Simulation summary

- the reaction Ru(CH2CHCHCH2)(PhEt)* → Ru(cyclo[C(CH2CH2)CHCHCHCHCH])(CH2CHCHCH2)* + H* on Ru(10-15) precovered with 5.9 NH per nm², 1.69 nm² cell, PhEt: ethylbenzene: r2SCAN+rVV10//rev-vdW-DF2 (remark: the same calculation in rev-vdW-DF2 missed its lab check on clean surfaces' barriers; the barrier may be far too high, as the path may not begin at the reactant's lowest pose; the layer rearranges into a higher form than its reference, and a lower one may exist; the search may have missed a lower arrangement of the layer; it binds differently on the clean surface) energy of the transition state less that on the clean surface, both relative to the gas 2.06 eV
- reaction AlH3(N(CH3)3)* → AlH2(N(CH3)3)* + H* on Al/Ni-terminated NiAl(110) precovered with 2.4 dmap per nm², 1.64 nm² cell, dmap: 1-dimethylamino-2-propoxide: RPBE//rev-vdW-DF2 (remark: the layer has a lower arrangement that the search missed; the clean surface's cell may differ in width) energy of the transition state less that on the clean surface, both relative to the gas 0.04 eV
- splitting of Ir(CH2CHCH2)3* into Ir(CH2CHCH2)2* and CH2CHCH2* on the (211) face of iridium with preadsorbed oxygen at 7.7 × 10¹⁴ cm⁻², 1.82 nm² of surface per periodic cell: r2SCAN+rVV10//rev-vdW-DF2 (remark: the same calculation in rev-vdW-DF2 missed its lab check on clean surfaces' barriers; it binds differently on the clean surface) energy of the transition state less that on the clean surface, both relative to the gas 3.90 eV
- CH3OH(ad) → CH3O(ad) + H(ad) on Cp/Rh(111) (Cp precoverage 1.9 × 10¹⁴ cm⁻²), 1.57 nm² of surface per periodic cell: rev-vdW-DF2 (remark: this method missed its lab check on clean surfaces' barriers; it binds differently on the clean surface; the clean surface's cell may differ in width) energy of the transition state less that on the clean surface, both relative to the gas -0.04 eV